According to r²SCAN0, triclinic NaSrP₃O₉·3H₂O in P1̄ has a volume of 11.0 Å³ per atom.
According to r²SCAN, hexagonal La₃Ni₂Cu₃ in P6̄2m has a shear modulus of 16 GPa and a Young's modulus of 44 GPa.
At the r²SCAN+rVV10 level, V2O5 in C2/m shows a lowest optical vibration at Γ of 156 cm⁻¹ and a highest vibration at Γ, with the longitudinal shift of 1103 cm⁻¹.
According to r²SCAN, orthorhombic Ta₅B₆ (111) in Cmmm has a work function of 4.33 eV.